Computed values

compound, space group, system, method, average DOS within approximately ±0.4 eV of the Fermi level [states/eV per atom]
Si3C2Ge, C222, "neutral Ge-on-Si antisite (next to 3 C and 1 Ge), 24-atom cell", r²SCAN, 0.088